| compound | symmetry | functional | result |
|---|---|---|---|
| MnNi12Zn3 | P4/mmm | r2SCAN | zz component of the Mn electric-field-gradient tensor in its principal axis system -0.30 ×10²¹ V/m²; EFG asymmetry parameter η at the Mn site 0.00; Mn quadrupolar coupling constant CQ (absolute value) 2.41 MHz; maximum manganese nuclear quadrupole resonance (NQR) frequency 0.724 MHz |
| RhSbS | Pbca | r2SCAN | zz component of the Rh electric-field-gradient tensor in its principal axis system -3.37 ×10²¹ V/m²; EFG asymmetry parameter η at the Rh site 0.31; zz component of the Sb electric-field-gradient tensor in its principal axis system 36.6 ×10²¹ V/m²; EFG asymmetry parameter η at the Sb site 0.10; Sb quadrupolar coupling constant CQ (absolute value) 481 MHz; maximum antimony nuclear quadrupole resonance (NQR) frequency 144 MHz |
| NbAtCl3 | Immm | r²SCAN+rVV10 | zz component of the Nb electric-field-gradient tensor in its principal axis system -3.06 ×10²¹ V/m²; EFG asymmetry parameter η at the Nb site 0.95; Nb quadrupolar coupling constant CQ (absolute value) 23.7 MHz; maximum niobium nuclear quadrupole resonance (NQR) frequency 3.65 MHz; zz component of the At electric-field-gradient tensor in its principal axis system -71.3 ×10²¹ V/m²; EFG asymmetry parameter η at the At site 0.30 |
| calcite-type cobalt(II) carbonate | - | r²SCAN+U | zz component of the O electric-field-gradient tensor in its principal axis system 12.0 ×10²¹ V/m²; EFG asymmetry parameter η at the O site 0.99; O quadrupolar coupling constant CQ (absolute value) 7.45 MHz; maximum oxygen nuclear quadrupole resonance (NQR) frequency 1.98 MHz |
| Sr2ZnAl7 | P-4m2 | r2SCAN | zz component of the Sr electric-field-gradient tensor in its principal axis system 1.81 ×10²¹ V/m²; EFG asymmetry parameter η at the Sr site 0.29; Sr quadrupolar coupling constant CQ (absolute value) 13.4 MHz; maximum strontium nuclear quadrupole resonance (NQR) frequency 2.21 MHz; zz component of the Zn electric-field-gradient tensor in its principal axis system -3.57 ×10²¹ V/m²; EFG asymmetry parameter η at the Zn site 0.00 |
| Gd5YN6 | C2/m | r2SCAN | zz component of the Y electric-field-gradient tensor in its principal axis system -0.08 ×10²¹ V/m²; EFG asymmetry parameter η at the Y site 0.48 |
| Ce2ThSi6 | P6/mmm | r2SCAN | zz component of the Th electric-field-gradient tensor in its principal axis system -4.53 ×10²¹ V/m²; EFG asymmetry parameter η at the Th site 0.60; Th quadrupolar coupling constant CQ (absolute value) 340 MHz; maximum thorium nuclear quadrupole resonance (NQR) frequency 96.2 MHz; zz component of the Si electric-field-gradient tensor in its principal axis system -2.85 ×10²¹ V/m²; EFG asymmetry parameter η at the Si site 0.08 |
| Ag2MnCr2S6 | C2/m | r2SCAN | zz component of the Cr electric-field-gradient tensor in its principal axis system 1.66 ×10²¹ V/m²; EFG asymmetry parameter η at the Cr site 0.50; Cr quadrupolar coupling constant CQ (absolute value) 6.04 MHz; maximum chromium nuclear quadrupole resonance (NQR) frequency 3.14 MHz |
| Ni6Pt2Sb | P-1 | r2SCAN | zz component of the Sb electric-field-gradient tensor in its principal axis system -7.85 ×10²¹ V/m²; EFG asymmetry parameter η at the Sb site 0.75; Sb quadrupolar coupling constant CQ (absolute value) 103 MHz; maximum antimony nuclear quadrupole resonance (NQR) frequency 28.4 MHz |
| CaMnIn4S8 | R3m | r2SCAN | zz component of the Ca electric-field-gradient tensor in its principal axis system 0.72 ×10²¹ V/m²; EFG asymmetry parameter η at the Ca site 0.00; Ca quadrupolar coupling constant CQ (absolute value) 0.714 MHz; maximum calcium nuclear quadrupole resonance (NQR) frequency 0.153 MHz; zz component of the Mn electric-field-gradient tensor in its principal axis system -0.14 ×10²¹ V/m²; EFG asymmetry parameter η at the Mn site 0.20 |
| NaZnIn(SO4)3 | R3c | r2SCAN | zz component of the S electric-field-gradient tensor in its principal axis system -1.72 ×10²¹ V/m²; EFG asymmetry parameter η at the S site 0.43; S quadrupolar coupling constant CQ (absolute value) 2.88 MHz; maximum sulfur nuclear quadrupole resonance (NQR) frequency 1.48 MHz |
| Ag4Sn | I4/m | r2SCAN | zz component of the Ag electric-field-gradient tensor in its principal axis system 0.86 ×10²¹ V/m²; EFG asymmetry parameter η at the Ag site 0.51; zz component of the Sn electric-field-gradient tensor in its principal axis system 1.49 ×10²¹ V/m²; EFG asymmetry parameter η at the Sn site 0.00 |
| YScS3 | Pnma | r2SCAN | zz component of the Y electric-field-gradient tensor in its principal axis system -7.17 ×10²¹ V/m²; EFG asymmetry parameter η at the Y site 0.64; zz component of the Sc electric-field-gradient tensor in its principal axis system -1.39 ×10²¹ V/m²; EFG asymmetry parameter η at the Sc site 0.69; Sc quadrupolar coupling constant CQ (absolute value) 7.39 MHz; maximum scandium nuclear quadrupole resonance (NQR) frequency 1.50 MHz |
| MgAg6Zn2 | C2/c | r2SCAN | zz component of the Mg electric-field-gradient tensor in its principal axis system -0.18 ×10²¹ V/m²; EFG asymmetry parameter η at the Mg site 0.94; Mg quadrupolar coupling constant CQ (absolute value) 0.887 MHz; maximum magnesium nuclear quadrupole resonance (NQR) frequency 0.237 MHz; zz component of the Zn electric-field-gradient tensor in its principal axis system -0.83 ×10²¹ V/m²; EFG asymmetry parameter η at the Zn site 0.85 |
| SrAg2F11 | I4/mcm | r2SCAN | zz component of the Ag electric-field-gradient tensor in its principal axis system -8.14 ×10²¹ V/m²; EFG asymmetry parameter η at the Ag site 0.07; zz component of the Sr electric-field-gradient tensor in its principal axis system 2.87 ×10²¹ V/m²; EFG asymmetry parameter η at the Sr site 0.00; Sr quadrupolar coupling constant CQ (absolute value) 21.1 MHz; maximum strontium nuclear quadrupole resonance (NQR) frequency 3.52 MHz |
| ziesite (copper(II) pyrovanadate) | - | r2SCAN | zz component of the Cu electric-field-gradient tensor in its principal axis system -14.2 ×10²¹ V/m²; EFG asymmetry parameter η at the Cu site 0.44; Cu quadrupolar coupling constant CQ (absolute value) 75.7 MHz; maximum copper nuclear quadrupole resonance (NQR) frequency 39.1 MHz; zz component of the V electric-field-gradient tensor in its principal axis system 3.29 ×10²¹ V/m²; EFG asymmetry parameter η at the V site 0.40 |
| Sr6AuP2N | P21/c | r²SCAN+rVV10 | zz component of the P electric-field-gradient tensor in its principal axis system 2.40 ×10²¹ V/m²; EFG asymmetry parameter η at the P site 0.23; zz component of the N electric-field-gradient tensor in its principal axis system 1.53 ×10²¹ V/m²; EFG asymmetry parameter η at the N site 0.79; N quadrupolar coupling constant CQ (absolute value) 0.755 MHz; maximum nitrogen nuclear quadrupole resonance (NQR) frequency 0.716 MHz |
| RuSiON5H12F7 | Pc | r²SCAN+rVV10 | zz component of the Ru electric-field-gradient tensor in its principal axis system 11.2 ×10²¹ V/m²; EFG asymmetry parameter η at the Ru site 0.09; Ru quadrupolar coupling constant CQ (absolute value) 125 MHz; maximum ruthenium nuclear quadrupole resonance (NQR) frequency 37.5 MHz; zz component of the Si electric-field-gradient tensor in its principal axis system 0.93 ×10²¹ V/m²; EFG asymmetry parameter η at the Si site 0.23 |
| C6H6N4O3Pb | P-1 | r²SCAN+rVV10 | zz component of the Pb electric-field-gradient tensor in its principal axis system 9.88 ×10²¹ V/m²; EFG asymmetry parameter η at the Pb site 0.77 |
| AgIn12Sn6 | R-3 | r2SCAN | zz component of the Ag electric-field-gradient tensor in its principal axis system -1.72 ×10²¹ V/m²; EFG asymmetry parameter η at the Ag site 0.00; zz component of the Sn electric-field-gradient tensor in its principal axis system 2.73 ×10²¹ V/m²; EFG asymmetry parameter η at the Sn site 0.45 |
| K2BiMoO4(PO4) | Ibca | r2SCAN | zz component of the P electric-field-gradient tensor in its principal axis system 1.71 ×10²¹ V/m²; EFG asymmetry parameter η at the P site 0.01 |
| MgAgGa | P-62m | r2SCAN | zz component of the Mg electric-field-gradient tensor in its principal axis system -0.18 ×10²¹ V/m²; EFG asymmetry parameter η at the Mg site 0.99; Mg quadrupolar coupling constant CQ (absolute value) 0.869 MHz; maximum magnesium nuclear quadrupole resonance (NQR) frequency 0.230 MHz; zz component of the Ga electric-field-gradient tensor in its principal axis system 5.19 ×10²¹ V/m²; EFG asymmetry parameter η at the Ga site 0.36 |
| NbVRh6 | P4/mmm | r2SCAN | zz component of the Nb electric-field-gradient tensor in its principal axis system -0.11 ×10²¹ V/m²; EFG asymmetry parameter η at the Nb site 0.00; Nb quadrupolar coupling constant CQ (absolute value) 0.844 MHz; maximum niobium nuclear quadrupole resonance (NQR) frequency 0.141 MHz; zz component of the V electric-field-gradient tensor in its principal axis system -0.16 ×10²¹ V/m²; EFG asymmetry parameter η at the V site 0.00 |
| Y3MgIr2PtZn2 | Amm2 | r2SCAN | zz component of the Mg electric-field-gradient tensor in its principal axis system -0.77 ×10²¹ V/m²; EFG asymmetry parameter η at the Mg site 0.13; Mg quadrupolar coupling constant CQ (absolute value) 3.70 MHz; maximum magnesium nuclear quadrupole resonance (NQR) frequency 1.11 MHz; zz component of the Zn electric-field-gradient tensor in its principal axis system -1.88 ×10²¹ V/m²; EFG asymmetry parameter η at the Zn site 0.22 |
| TaPtSi | P-62m | r2SCAN | zz component of the Ta electric-field-gradient tensor in its principal axis system -15.0 ×10²¹ V/m²; EFG asymmetry parameter η at the Ta site 0.27; Ta quadrupolar coupling constant CQ (absolute value) 1152 MHz; maximum tantalum nuclear quadrupole resonance (NQR) frequency 245 MHz |
| LiYS2 | R-3m | r2SCAN | zz component of the Li electric-field-gradient tensor in its principal axis system 0.024 ×10²¹ V/m²; EFG asymmetry parameter η at the Li site 0.00; Li quadrupolar coupling constant CQ (absolute value) 0.023 MHz; maximum lithium nuclear quadrupole resonance (NQR) frequency 0.011 MHz; zz component of the Y electric-field-gradient tensor in its principal axis system 1.02 ×10²¹ V/m²; EFG asymmetry parameter η at the Y site 0.00 |
| CuRhSe2 | P21/m | r2SCAN | zz component of the Cu electric-field-gradient tensor in its principal axis system -7.41 ×10²¹ V/m²; EFG asymmetry parameter η at the Cu site 0.28; Cu quadrupolar coupling constant CQ (absolute value) 39.4 MHz; maximum copper nuclear quadrupole resonance (NQR) frequency 20.0 MHz; zz component of the Rh electric-field-gradient tensor in its principal axis system 4.82 ×10²¹ V/m²; EFG asymmetry parameter η at the Rh site 0.14 |
| MgPd3B | C2 | r2SCAN | zz component of the B electric-field-gradient tensor in its principal axis system 0.62 ×10²¹ V/m²; EFG asymmetry parameter η at the B site 0.76; B quadrupolar coupling constant CQ (absolute value) 0.606 MHz; maximum boron nuclear quadrupole resonance (NQR) frequency 0.331 MHz |
| BiZnF6 | R-3 | r2SCAN | zz component of the Bi electric-field-gradient tensor in its principal axis system -1.93 ×10²¹ V/m²; EFG asymmetry parameter η at the Bi site 0.00; Bi quadrupolar coupling constant CQ (absolute value) 19.7 MHz; maximum bismuth nuclear quadrupole resonance (NQR) frequency 3.28 MHz; zz component of the Zn electric-field-gradient tensor in its principal axis system -0.60 ×10²¹ V/m²; EFG asymmetry parameter η at the Zn site 0.00 |
| KNb8O14 | Pbam | r2SCAN | zz component of the K electric-field-gradient tensor in its principal axis system -0.82 ×10²¹ V/m²; EFG asymmetry parameter η at the K site 0.28; K quadrupolar coupling constant CQ (absolute value) 1.20 MHz; maximum potassium nuclear quadrupole resonance (NQR) frequency 0.608 MHz |
| Y2AgGe | Amm2 | r2SCAN | zz component of the Ag electric-field-gradient tensor in its principal axis system -4.97 ×10²¹ V/m²; EFG asymmetry parameter η at the Ag site 0.69; zz component of the Ge electric-field-gradient tensor in its principal axis system -4.03 ×10²¹ V/m²; EFG asymmetry parameter η at the Ge site 0.07; Ge quadrupolar coupling constant CQ (absolute value) 19.1 MHz; maximum germanium nuclear quadrupole resonance (NQR) frequency 3.19 MHz |
| AgInGeSe4 | I-4 | r²SCAN+rVV10 | zz component of the Ge electric-field-gradient tensor in its principal axis system 2.03 ×10²¹ V/m²; EFG asymmetry parameter η at the Ge site 0.00; Ge quadrupolar coupling constant CQ (absolute value) 9.64 MHz; maximum germanium nuclear quadrupole resonance (NQR) frequency 1.61 MHz; zz component of the Se electric-field-gradient tensor in its principal axis system -26.8 ×10²¹ V/m²; EFG asymmetry parameter η at the Se site 0.97 |